At the r2SCAN + SOC level, n-type conduction in BaSrMgP2 (Cmc2_1, no. 36) shows a highest power factor over relaxation time (300 K) of 4.1 ×10¹⁰ W/(m K² s), a highest power factor over relaxation time (600 K) of 14 ×10¹⁰ W/(m K² s) and a highest power factor over relaxation time (900 K) of 29 ×10¹⁰ W/(m K² s).
At the DFT-HSE06 level, La3MnAlS7 (P6_3, no. 173) shows an electronic permittivity of 6.09, a refractive index of 2.47, a birefringence of 0.004, a reflectance below the gap of 0.179 and an electronic polarisability of 41.5 Å³ per formula unit.
According to DFT-r2SCAN, Ge2ON2 (Imm2, no. 44) (temperature: 600 K) has a frequency below which heat is carried (50%) of 93 cm-1 and a frequency below which heat is carried (90%) of 213 cm-1.
According to DFT-r2SCAN, gittinsite (CaZrSi2O7) (temperature: 600 K) has a lattice thermal conductivity (a) of 2.2 W/(m K), a lattice thermal conductivity (b) of 1.6 W/(m K) and a lattice thermal conductivity (c) of 2.3 W/(m K).
At the DFT-r2SCAN level, La3Sc5O12 (Ia-3d, no. 230) shows an energy above hull of 81 meV/atom, a cohesive energy of 7.06 eV/atom and a density of 4.86 g/cm³.
At the r2SCAN + SOC level, hole carriers in Na2UW2O10 (P-1, no. 2) shows a Seebeck coefficient at 900 K (doping 1e+18 per cm³) of 744 μV/K, a Seebeck coefficient at 900 K (doping 1e+19 per cm³) of 546 μV/K, a Seebeck coefficient at 900 K (doping 1e+20 per cm³) of 347 μV/K and a Seebeck coefficient at 900 K (doping 1e+21 per cm³) of 147 μV/K.
According to DFT-r2SCAN, La3UO6Cl3 (P6_3/m, no. 176) (temperature: 300 K) has a lattice thermal conductivity of 1.6 W/(m K), an isotopically pure lattice thermal conductivity of 1.7 W/(m K), a lattice thermal conductivity in 100 nm grains of 1.4 W/(m K), a lattice thermal diffusivity of 0.79 mm²/s, an isochoric heat capacity of 2.08 MJ/(m³ K) and a heat capacity weighted anharmonic linewidth percent of frequency of 2.9.
At the DFT-r2SCAN level, MnGa2 (P4/mmm) shows a mean phonon frequency (Mn) of 232 cm-1 and a mean phonon frequency (Ga) of 149 cm-1.
At the DFT-HSE06 level, BaAg2SiSe2S2 (C2) shows an electronic permittivity of 5.84, a refractive index of 2.42, a birefringence of 0.175, a reflectance below the gap of 0.172 and an electronic polarisability of 28.5 Å³ per formula unit.
At the r2SCAN+rVV10 level, Ga2TeSeS (Cc) (at 600 K) shows a lattice thermal conductivity within one 100 nm grain (a) of 0.89 W/(m K), a lattice thermal conductivity within one 100 nm grain (b) of 0.67 W/(m K) and a lattice thermal conductivity within one 100 nm grain (c) of 1.1 W/(m K).
According to DFT-r2SCAN, CdZn4Se5 (I-4m2, no. 119) has an electron Frohlich coupling of 0.389, an electron polaron binding of 11 meV, an electron polaron mass of 0.13 m_e, a hole Frohlich coupling of 0.840, a hole polaron binding of 24 meV and a mean longitudinal polar phonon of 29 meV.
At the DFT-r2SCAN level, Pt3Bi2Se2 (I213) (remark: has imaginary modes) shows a most imaginary phonon frequency of -13 cm-1 and a highest phonon frequency of 223 cm-1.
According to DFT-r2SCAN, AgAlSeS (I2_12_12_1, no. 24) has a vibrational free energy (50 K) of 36 meV/atom, a vibrational free energy (100 K) of 30 meV/atom, a vibrational free energy (200 K) of 9 meV/atom, a vibrational free energy (298 K) of -22 meV/atom, a vibrational free energy (600 K) of -159 meV/atom and a vibrational free energy (1000 K) of -399 meV/atom.
At the r2SCAN+U level, CrSbO5 (C2/c, no. 15) (temperature: 300 K) shows a lattice thermal conductivity within one 100 nm grain (a) of 6.0 W/(m K), a lattice thermal conductivity within one 100 nm grain (b) of 4.7 W/(m K) and a lattice thermal conductivity within one 100 nm grain (c) of 7.6 W/(m K).
According to r2SCAN+rVV10, monoclinic TaS3 (P21/m) (at 600 K) (remark: metallic, and in good metals electrons carry most of the heat; the lattice part leaves out scattering by electrons, so may be too high) has a lattice thermal conductivity (a) of 0.84 W/(m K), a lattice thermal conductivity (b) of 7.7 W/(m K) and a lattice thermal conductivity (c) of 1.5 W/(m K).
According to r2SCAN+rVV10 and r2SCAN, W3MoTe8 (P-6m2) has a strongest infrared line of 238 cm-1, a strongest infrared line's intensity of 272 km/mol, a total infrared intensity of 684 km/mol and a highest polar longitudinal frequency of 293 cm-1.
According to r2SCAN+rVV10, In3GaTe4 (I-42m, no. 121) (remark: has imaginary modes; may be too low, without LO-TO splitting) has a highest phonon frequency of 208 cm-1.
According to DFT-r2SCAN, CaSc2Se4 (P2/m, no. 10) has a rms displacement along one axis (Ca, 0 K) of 5.2 pm, a rms displacement along one axis (Ca, 300 K) of 9.9 pm, a rms displacement along one axis (Sc, 0 K) of 4.7 pm, a rms displacement along one axis (Sc, 300 K) of 9.2 pm, a rms displacement along one axis (Se, 0 K) of 4.2 pm and a rms displacement along one axis (Se, 300 K) of 9.1 pm.
At the DFT-r2SCAN level, B1 cesium fluoride shows a mean phonon frequency (Cs) of 61 cm-1 and a mean phonon frequency (F) of 150 cm-1.
According to r2SCAN + SOC, hole carriers in BaMg2Pb2 (P4/nmm, no. 129) (remark: The undoped crystal's own electrons and holes change the coefficient by 10 μV/K or more up to 10²¹ per cm³ at 300 K, up to 10²¹ at 600 K and up to 10²¹ at 900 K, and the second set's often at heavier doping and lower temperature too. Those values, of which some even have their sign reversed, hang on the overlap, and on giving electrons and holes the same relaxation time. r2SCAN can close a real gap. HSE06 gives these bands no gap) has a Seebeck coefficient at 900 K (doping 1e+18 per cm³) of -43 μV/K, a Seebeck coefficient at 900 K (doping 1e+19 per cm³) of -43 μV/K, a Seebeck coefficient at 900 K (doping 1e+20 per cm³) of -46 μV/K and a Seebeck coefficient at 900 K (doping 1e+21 per cm³) of -61 μV/K.
At the DFT-r2SCAN level, lanthanum zirconate (La2Zr2O7) (Cmc2_1, no. 36) (remark: signs depend on the cell's orientation) shows a piezoelectric stress coefficient (e15) of 0.18 C/m², a piezoelectric stress coefficient (e24) of -0.06 C/m², a piezoelectric stress coefficient (e31) of -1.51 C/m², a piezoelectric stress coefficient (e32) of 4.30 C/m² and a piezoelectric stress coefficient (e33) of 1.24 C/m².
According to DFT-r2SCAN, Ni2GaSeS2 (P1, no. 1) (temperature: 600 K) has a lattice thermal conductivity of 1.7 W/(m K), an isotopically pure lattice thermal conductivity of 1.7 W/(m K), a lattice thermal conductivity in 100 nm grains of 1.4 W/(m K), a lattice thermal diffusivity of 0.79 mm²/s, an isochoric heat capacity of 2.16 MJ/(m³ K) and a heat capacity weighted anharmonic linewidth percent of frequency of 3.6.
According to DFT-r2SCAN, Ge(PO4)F (Pnma, no. 62) has a volume of 10.9 Å³ per atom.
According to DFT-r2SCAN, B33 nitinol (Cmcm, no. 63) has a rms displacement at 298 K (Ti, a) of 0.075 Å, a rms displacement at 298 K (Ti, b) of 0.078 Å, a rms displacement at 298 K (Ti, c) of 0.082 Å, a rms displacement at 298 K (Ni, a) of 0.098 Å, a rms displacement at 298 K (Ni, b) of 0.078 Å and a rms displacement at 298 K (Ni, c) of 0.069 Å.